At the LDA on r2SCAN+rVV10 geometries level, a substrate-free HfO2 film 5 cation layers thick, cut parallel to the (-111) plane of the monoclinic P21/c crystal (with 4 × (O replaced by NH) on each face per 44 Å² cell) (remark: not checked against measurements) shows a surface energy (mean of both faces, relative to the crystal and free NH3 and H2O at 0 K) of 2.92 J/m², an energy relative to the bulk monoclinic (P21/c) phase and free NH3 and H2O at 0 K of 793.5 meV per cation and an energy change from the bare film (per O replaced by NH, taking up NH3 and giving off H2O, negative if favorable) of 1.034 eV.

At the r2SCAN+rVV10 level, a substrate-free ZrO2 film 8 cation layers thick, cut parallel to the (-101) plane of the monoclinic P21/c crystal (with 1 HCl taken up on each face per 35 Å² cell) (remark: not checked against measurements) shows a surface energy (mean of both faces, relative to the crystal and free HCl at 0 K) of 0.64 J/m², an energy relative to the bulk monoclinic (P21/c) phase and free HCl at 0 K of 175.8 meV per cation and an energy change from the bare film (per HCl taken up, negative if favorable) of -2.246 eV.

At the one-shot HSE06 on r2SCAN+rVV10 orbitals and geometries level, a free-standing slab model of the anatase (I41/amd) TiO2 (112) surface containing 6 cation layers (with 1 × (O added as a peroxide) on each face per 29 Å² cell) (remark: not checked against measurements) shows a surface energy (mean of both faces, relative to the crystal and free O2 at 0 K) of 1.18 J/m², an energy change from the bare film (per O added as a peroxide, taking up O2, negative if favorable) of 0.580 eV and a change in ionisation energy from the bare film (from the bulk band edge, mean of both faces) of 0.08 eV.

According to LDA on r2SCAN+rVV10 geometries, a substrate-free Hf0.5Zr0.5O2 film 6 cation layers thick, cut parallel to the (100) plane of the monoclinic P21/c crystal (Hf and Zr in alternate planes, at -3% biaxial strain, bare) (remark: not checked against measurements) has a surface energy (mean of both faces, relative to the equally strained crystal) of 2.03 J/m², an energy relative to the bulk monoclinic (P21/c) phase without strain of 581.3 meV per cation, an energy of the equally strained crystal that it was cut from relative to the bulk monoclinic (P21/c) phase without strain of 36.7 meV per cation and a magnitude of the difference between its faces' vacuum levels of 0.00 eV.

At the PBEsol on r2SCAN+rVV10 geometries level, a free-standing (01-11) film of 6 cation layers cut from hexagonal (P-3m1) La2O3 (indexed on a 3.9 × 3.9 × 6.1 Å cell, 2×1 cell, with 1 H2O taken up on each face per 55 Å² cell) (remark: the same calculation in r2SCAN+rVV10 missed its lab check) shows a surface energy (mean of both faces, relative to the crystal and free H2O at 0 K) of 0.26 J/m² and an energy change from the bare film (per H2O taken up, negative if favorable) of -1.575 eV.

According to PBEsol on r2SCAN+rVV10 geometries, the 6-cation-layer α-Al2O3(11-20) slab (corundum, R-3c) in vacuum (indexed on a 4.8 × 4.8 × 13.0 Å cell, at +2% biaxial strain, bare) (remark: not checked against measurements) has a surface energy (mean of both faces, relative to the equally strained crystal) of 2.14 J/m², an energy relative to the bulk α (corundum, R-3c) phase without strain of 424.1 meV per cation, an energy of the equally strained crystal that it was cut from relative to the bulk α (corundum, R-3c) phase without strain of 13.2 meV per cation and a magnitude of the difference between its faces' vacuum levels of 0.00 eV.